optB88-vdW gives a two-dimensional structure of orthorhombic PdS2 (number of layers: 2) an ionization energy of 5.38 eV.
DFT-PBE predicts that c-BN(110) (film thickness 3.8 Å) has an ionization energy of 6.21 eV.
PBE+rVV10L gives NbTaO5(100) (space group Pmn2_1) (film thickness 9.6 Å) an ionization energy of 6.23 eV.
rev-vdW-DF2 predicts that GeMg2Se3(11-20) (space group P-3m1) (film thickness 3.9 Å) has an ionization energy of 5.81 eV.